First-principles data

HSE06 run on β-silicon nitride, Fe-for-Si substitution, total spin moment of 4 μB in the 0 charge state and 5 μB in the -1 charge state (remark: the spin is unsure; may be a broken-symmetry spin state; such values missed their lab check) finished: effective vibrational energy ħΩ of the charge 0 state along the 0/-1 configuration coordinate = 62 meV, Franck–Condon energy E_FC in final charge state -1, from the ground-state geometry of initial charge state 0 = 0.73 eV, S_HR in charge state -1, from the geometry of charge state 0 = 8.8, effective vibrational energy ħΩ of the charge -1 state along the 0/-1 configuration coordinate = 72 meV, emission bandwidth at 0 K for electron capture by a center of charge 0 = 0.60 eV
DD-r2SCAN run on HZO (HfZrO4) (Pc), Mg-for-Hf substitution, total spin moment of 0 μB in the 0 charge state and 1 μB in the -1 charge state (remark: the same atoms are lower as another defect; one charge is never the lowest (negative U); one vibration describes it poorly; such values missed their lab check) finished: effective vibrational energy ħΩ of the charge 0 state along the 0/-1 configuration coordinate = 78 meV, effective vibrational energy ħΩ of the charge -1 state along the 0/-1 configuration coordinate = 36 meV
DD-r2SCAN run on α-quartz SiO2 (P3221), interstitial F next to interstitial H, net spin 1 μB at charge +1 and 0 μB at charge 0, in a metastable form at charge +1 (remark: such values missed their lab check) finished: effective vibrational energy ħΩ of the charge +1 state along the +1/0 configuration coordinate = 31 meV, Franck–Condon energy E_FC in final charge state 0, from the ground-state geometry of initial charge state +1 = 2.14 eV, S_HR in charge state 0, from the geometry of charge state +1 = 45, effective vibrational energy ħΩ of the charge 0 state along the +1/0 configuration coordinate = 43 meV, emission bandwidth at 0 K for electron capture by a center of charge +1 = 0.77 eV
HSE06 run on monoclinic hafnia (P21/c), Na-for-Hf substitution, total spin moment of 3 μB in the +2 charge state and 2 μB in the +1 charge state (remark: the spin is unsure; the same atoms are lower as another defect; such values missed their lab check) finished: effective vibrational energy ħΩ of the charge +2 state along the +2/+1 configuration coordinate = 27 meV, Franck–Condon energy E_FC in final charge state +1, from the ground-state geometry of initial charge state +2 = 1.58 eV, S_HR in charge state +1, from the geometry of charge state +2 = 45, effective vibrational energy ħΩ of the charge +1 state along the +2/+1 configuration coordinate = 31 meV, emission bandwidth at 0 K for electron capture by a center of charge +2 = 0.53 eV
r2SCAN run on monoclinic zirconium dioxide, Li-for-Zr substitution, total spin moment of 1 μB in the 0 charge state and 0 μB in the -1 charge state (remark: such values missed their lab check) finished: effective vibrational energy ħΩ of the charge 0 state along the 0/-1 configuration coordinate = 31 meV, Franck–Condon energy E_FC in final charge state -1, from the ground-state geometry of initial charge state 0 = 1.36 eV, S_HR in charge state -1, from the geometry of charge state 0 = 35, effective vibrational energy ħΩ of the charge -1 state along the 0/-1 configuration coordinate = 34 meV, emission bandwidth at 0 K for electron capture by a center of charge 0 = 0.57 eV
DD-r2SCAN run on A-type lanthana, La vacancy, μ_tot(q = 0) = 1 μB, μ_tot(q = -1) = 0 μB, q = 0 in a metastable atomic configuration (remark: the same atoms are lower as another defect; such values missed their lab check) finished: effective vibrational energy ħΩ of the charge 0 state along the 0/-1 configuration coordinate = 21 meV, Franck–Condon energy E_FC in final charge state -1, from the ground-state geometry of initial charge state 0 = 1.24 eV, S_HR in charge state -1, from the geometry of charge state 0 = 42, effective vibrational energy ħΩ of the charge -1 state along the 0/-1 configuration coordinate = 25 meV, emission bandwidth at 0 K for electron capture by a center of charge 0 = 0.47 eV
r2SCAN run on indium(III) phosphide (InP), Ga-for-P substitution, total spin moment of 2 μB in the +2 charge state and 3 μB in the +1 charge state (remark: one charge is never the lowest (negative U); the same atoms are lower as another defect; the spin is unsure; one charge would lose its carrier to a band; such values missed their lab check) finished: effective vibrational energy ħΩ of the charge +2 state along the +2/+1 configuration coordinate = 8 meV, Franck–Condon energy E_FC in final charge state +1, from the ground-state geometry of initial charge state +2 = 0.16 eV, S_HR in charge state +1, from the geometry of charge state +2 = 9.4, effective vibrational energy ħΩ of the charge +1 state along the +2/+1 configuration coordinate = 15 meV, emission bandwidth at 0 K for electron capture by a center of charge +2 = 0.15 eV
r2SCAN run on IGZO (InGaZnO4) (P2/m), Li-for-Zn substitution adjacent to an In vacancy, cation-ordered model, 6-fold O-coordinated In site, mean neighbour distance 2.19 Å, spin moment 1 μB at charge -1 and 2 μB at charge -2, higher-energy local minimum at charge -1 (remark: may be a broken-symmetry spin state; one charge is never the lowest (negative U); such values missed their lab check) finished: effective vibrational energy ħΩ of the charge -1 state along the -1/-2 configuration coordinate = 24 meV, Franck–Condon energy E_FC in final charge state -2, from the ground-state geometry of initial charge state -1 = 0.32 eV, S_HR in charge state -2, from the geometry of charge state -1 = 5.7, effective vibrational energy ħΩ of the charge -2 state along the -1/-2 configuration coordinate = 28 meV, emission bandwidth at 0 K for electron capture by a center of charge -1 = 0.33 eV
DD-r2SCAN run on cubic indium(III) oxide, Al-for-In substitution, In site, CN = 6 (O), d_avg = 2.18 Å, M = 1 μB (q = +1), 0 μB (q = 0), metastable at q = +1 (remark: such values missed their lab check) finished: effective vibrational energy ħΩ of the charge +1 state along the +1/0 configuration coordinate = 28 meV, Franck–Condon energy E_FC in final charge state 0, from the ground-state geometry of initial charge state +1 = 1.36 eV, S_HR in charge state 0, from the geometry of charge state +1 = 36, effective vibrational energy ħΩ of the charge 0 state along the +1/0 configuration coordinate = 35 meV, emission bandwidth at 0 K for electron capture by a center of charge +1 = 0.54 eV
r2SCAN run on beta-Ga2O3 (C2/m), Li on Ga's site, on the Ga site with 4 O neighbours at a mean 1.84 Å, net spin 2 μB at charge 0 and 1 μB at charge -1 (remark: such values missed their lab check) finished: effective vibrational energy ħΩ of the charge 0 state along the 0/-1 configuration coordinate = 26 meV, Franck–Condon energy E_FC in final charge state -1, from the ground-state geometry of initial charge state 0 = 0.83 eV, S_HR in charge state -1, from the geometry of charge state 0 = 23, effective vibrational energy ħΩ of the charge -1 state along the 0/-1 configuration coordinate = 28 meV
HSE06 run on germanium (Ge), substitutional C adjacent to an interstitial H atom, μ_tot(q = 0) = 1 μB, μ_tot(q = -1) = 0 μB, q = 0 in a metastable atomic configuration (remark: it has rearranged away from the named sites; such values missed their lab check) finished: effective vibrational energy ħΩ of the charge 0 state along the 0/-1 configuration coordinate = 12 meV, Franck–Condon energy E_FC in final charge state -1, from the ground-state geometry of initial charge state 0 = 0.35 eV, S_HR in charge state -1, from the geometry of charge state 0 = 24, effective vibrational energy ħΩ of the charge -1 state along the 0/-1 configuration coordinate = 15 meV, emission bandwidth at 0 K for electron capture by a center of charge 0 = 0.17 eV
r2SCAN run on wurtzite GaN (P63mc), B on Ga's site, net spin 1 μB at charge +1 and 0 μB at charge 0 (remark: one charge would lose its carrier to a band; such values missed their lab check) finished: effective vibrational energy ħΩ of the charge +1 state along the +1/0 configuration coordinate = 33 meV, Franck–Condon energy E_FC in final charge state 0, from the ground-state geometry of initial charge state +1 = 1.23 eV, S_HR in charge state 0, from the geometry of charge state +1 = 21, effective vibrational energy ħΩ of the charge 0 state along the +1/0 configuration coordinate = 55 meV, emission bandwidth at 0 K for electron capture by a center of charge +1 = 0.37 eV
r2SCAN run on HfSiO4 (I41/amd), vacancy of Hf, net spin 1 μB at charge +1 and 0 μB at charge 0 (remark: such values missed their lab check) finished: effective vibrational energy ħΩ of the charge +1 state along the +1/0 configuration coordinate = 27 meV, Franck–Condon energy E_FC in final charge state 0, from the ground-state geometry of initial charge state +1 = 1.18 eV, S_HR in charge state 0, from the geometry of charge state +1 = 25, effective vibrational energy ħΩ of the charge 0 state along the +1/0 configuration coordinate = 40 meV, emission bandwidth at 0 K for electron capture by a center of charge +1 = 0.62 eV